r2SCAN predicts that Co20Ga3B6 [Fm-3m, cubic] has a density of 8.54 g/cm³, an energy above competing phases of 36 meV/atom, a cohesive energy of 4.96 eV/atom and a states at Fermi level of 0.97 per eV per atom.

r2SCAN gives Ta54N [P4/mmm, tetragonal] (no spin) a volume of 17.8 Å³ per atom.

HSE06 with spin-orbit coupling where it matters, over all directions predicts that InAsO3 [R3m, rhombohedral] has a mean electron mass of 0.47 electron masses.

r2SCAN gives Sr2PaO4 [Pbam] a net moment of 0.00 μB per atom.